Calculated properties

Task: estimate the SevenNet-l3i5 (machine-learned potential) result for Hf2FeIr3 (space group Cmmm) (+1.5% uniaxial strain along [001]).
Answer: ΔE vs. the undeformed cell 1.668 meV per atom and uniaxial stress (tension positive) 2.261 GPa

Q: What does PET-OMAD-S (machine-learned potential) give for In2GaPBi2 (space group I-4m2) ([001], [110] shear strain component = +2.4%)?
A: The ΔE vs. the undeformed cell is 1.473 meV per atom and the shear stress τ is 0.614 GPa.